Formula & Symmetry & Case & Method & Electron mass in HSE06 without spin-orbit coupling, in the lightest direction [mₑ] & Electron mass in HSE06 without spin-orbit coupling, in the heaviest direction [mₑ] & Assured density-of-states mass of the electrons in HSE06 without spin-orbit coupling [mₑ] & Complexity factor of the electrons in HSE06 without spin-orbit coupling & Assured complexity factor of the electrons in HSE06 without spin-orbit coupling & Least vertical distance from the electrons' band to the next, near its edge, in HSE06 without spin-orbit coupling [eV] \\
\hline
BaTa2O6 & Pbam & carriers: electrons & HSE06 & 0.82 & 3.34 & 2.10 & 1.6 & 1.6 & 0.17 \\